Q: What does optB88-vdW give for Y2NiSi3 (space group P6/mmm)?
A: The electronic DOS in a window of about ±0.4 eV centered on the Fermi energy is 0.388 states/eV per atom.

Task: estimate the DFT (r2SCAN) result for SrHSBr (11-20) (space group P63mc) (film thickness 4.7 Å).
Answer: slab thickness between the outermost nuclei 3.236 Å and shortest interatomic contact 1.344 Å

Task: estimate the WC result for Ni2B (space group Fm-3m).
Answer: electronic DOS in a window of about ±0.2 eV centered on the Fermi energy 0.396 states/eV per atom and mean Fermi speed 5.290 10⁵ m/s

Task: estimate the DFT (r2SCAN) result for Bi substituting for Si in monoclinic Cu2SiS3 (space group Cc) (1 in 6).
Answer: energy of substitution 1.98 eV

Q: What does DFT (r2SCAN) give for zinc incorporated on the gallium sublattice in HfFeCoGa (space group F-43m) (sublattice concentration 1/8)?
A: The unit-cell edge length a is 5.959 Å, the average distance from the dopant site to its 8 nearest neighbors is 2.594 Å and the change in cell volume per atom is 0.049 %.

Task: estimate the HSE12 result for the (110) surface of Sc5Ag4Al (space group P4/mmm) (9.6 Å film).
Answer: calculated energy band gap 0.00 eV

Q: What does DFT (r2SCAN) give for Hf2Ti3Rh (space group R-3m)?
A: The unit-cell edge length a is 5.546 Å and the length of lattice vector c is 12.13 Å.

Task: estimate the vdW-DF3-opt2 result for a neutral selenium vacancy (next to 6 Ca) in Ca4LaSe5 (space group I4/mmm) (30-atom supercell, referenced to the pure elements) (remark: doubtful: it includes the strain energy of another functional's geometry).
Answer: formation energy 4.80 eV

Q: What does DFT (r2SCAN) give for Ru5Rh (10-10) (space group R32) (film thickness 4.0 Å)?
A: The work function φ is 4.41 eV.

Q: What does DFT-PBEsol give for Ba2Au3 (10-11) (space group R-3m) (film thickness 12.2 Å)?
A: The work function φ is 2.03 eV.

Task: estimate the r²SCAN+SOC result for a neutral zinc vacancy (site 2 of 3) in MgAu6Zn5 (space group C2/m) (24-site supercell) (remark: doubtful).
Answer: electronic DOS in a window of about ±0.4 eV centered on the Fermi energy 0.242 states/eV per atom

Task: estimate the PET-OMat-S (machine-learned potential) result for Al2In2PAsSb2 (space group Amm2).
Answer: polycrystalline P-wave velocity 4.374 km s⁻¹, polycrystalline shear wave velocity 2.440 km s⁻¹ and Debye temperature from elastic constants 263.7 K

Task: estimate the hybrid DFT (HSE06) result for the (100) surface of TlAsSe3 (space group P21) (19.1 Å film).
Answer: ionization potential 5.00 eV

Task: estimate the DFT (r2SCAN) result for ruthenium incorporated on the silicon sublattice in ilmenite-type ZnSiO3 (sublattice concentration 1/8).
Answer: calculated largest gap near EF 1.923 eV and calculated highest occupied to lowest unoccupied eigenvalue gap 0.789 eV

Q: What does DFT (r2SCAN) give for bismuth incorporated on the phosphorus sublattice in YCo2P2 (space group P-3m1) (sublattice concentration 1/12)?
A: The unit-cell edge length a is 3.765 Å, the length of lattice vector c is 6.413 Å, the average distance from the dopant site to its 4 nearest neighbors is 2.506 Å and the change in cell volume per atom is 3.643 %.

Q: What does hybrid DFT (HSE06) give for mercury incorporated on the zinc sublattice in Y2ZnO4 (space group C2/m) (sublattice concentration 1/4)?
A: The calculated largest gap near EF is 4.309 eV and the calculated highest occupied to lowest unoccupied eigenvalue gap is 4.309 eV.